Compound & Symmetry & Theory & Result \\
\hline
lithium silver copper chloride LiAgCu$_{2}$Cl$_{4}$ & I-42m & r²SCAN & energy above the hull (EAH) 45 meV atom⁻¹; E$_{coh}$ per atom 3.12 eV per atom; density ρ 3.77 g/cm³ \\
Ni$_{2}$Ba$_{2}$Sb$_{2}$N & C2/m & r²SCAN & E$_{f}$ -0.7 eV per atom \\